When Ru at an interstitial site (Ru_i) in tetragonal ordered AlSb0.5As0.5 in No. 115 (an ordered alloy) is calculated with r2SCAN+rVV10, the ruthenium Bader net charge at a total defect charge of +2 is -0.39 e, the ruthenium Bader net charge at a total defect charge of +1 is -0.57 e and the ruthenium Bader net charge at a total defect charge of 0 is -0.68 e.
When Ru at an interstitial site (Ru_i) in indium antimonide (InSb) is calculated with r2SCAN+rVV10 (remark: the guest may have taken a host atom's site), the ruthenium Bader net charge at a total defect charge of +2 is -0.32 e.